DFT results

With r2SCAN+SOC, we obtain for BaRh2Sn(10-10) surface in No. 194 (7.9 Å thick) an E_vac − EF of 3.06 eV.